According to r2SCAN+rVV10, Li (110) on Ga-terminated Ti2GaC (0001) has a work of separation of 1.93 J/m², a work of adhesion (at most twice the metal's surface energy) of 1.10 J/m², a contact angle of 0 degrees and a spacing of 1.80 Å.
At the r2SCAN+rVV10 with HSE06 band edges level, Pnna GeAsSe (001) deposited on Aea2 Si2CN4 (100) shows a valence offset (film less substrate) of 1.35 eV and a conduction offset (film less substrate) of -2.14 eV.
According to dielectric-dependent PBE0, amorphous Ba0.7Zr0.3O1.3 in contact with Si (remark: a learned potential made the glass; this method failed its lab check) has a theoretical insulator gap of 4.885 eV.
According to r2SCAN+rVV10, Sr (111) on diamond-structured C (001) (remark: this method failed its lab check) has a work of separation of 2.27 J/m², a work of adhesion (at most twice the metal's surface energy) of 0.86 J/m² and a contact angle of 0 degrees.